Calculated properties

Task: estimate the DFT-r2SCAN result for MgAg6Sn [P4/mmm].
Answer: plasma frequency 7.19 eV, rms Fermi velocity ⟨v_F²⟩^(1/2) 11.1 ×10⁵ m/s, ρλ 11.0 ×10⁻¹⁶ Ω m², minimum plasma frequency 7.04 eV, maximum Drude plasma frequency 7.47 eV and product of bulk resistivity and mean free path (ρ0λ) along the optimal axis 10.3 ×10⁻¹⁶ Ω m²

Task: estimate the DFT-r2SCAN result for RbZnScF6 [Imma].
Answer: valence-band separation Ev1 − Ev2 0.63 eV

Q: What does DFT-r2SCAN give for L12 PdAu3?
A: The DOS at the Fermi level (SOC included) is 0.32 per eV per atom.

Q: What does DFT-r2SCAN give for SrIr3Ge2 [P6/mmm] (remark: metallic, and in good metals electrons carry most of the heat)?
A: The B/G is 1.85, the longitudinal sound velocity is 4.87 km s⁻¹, the transverse wave speed cT is 2.73 km s⁻¹, the Debye-averaged speed of sound is 3.04 km s⁻¹, the θ_Debye is 347 K and the κL,min is 0.85 W m⁻¹ K⁻¹.

Q: What does DFT-r2SCAN give for FeNiAs [Pm]?
A: The d ln μ/d ln V of the magnetic moment μ is 0.76 and the bulk modulus B is 139 GPa.

Task: estimate the DFT-r2SCAN result for Pt2RhIn [I-4m2].
Answer: DOS at the Fermi level 1.00 per eV per atom

Q: What does DFT-r2SCAN give for V4FeRu3 [Pmmm]?
A: The V 3d orbital occupancy per atom is 3.8, the band center ε_3d − EF of occupied V states is -2.57 eV, the Fe 3d orbital occupancy per atom is 6.7, the band center ε_3d − EF of occupied Fe states is -2.82 eV, the Ru 4d orbital occupancy per atom is 7.3 and the band center ε_4d − EF of occupied Ru states is -3.60 eV.

Q: What does DFT-r2SCAN give for Ta14Pt [P42/mnm]?
A: The atomic volume is 18.1 Å³/atom.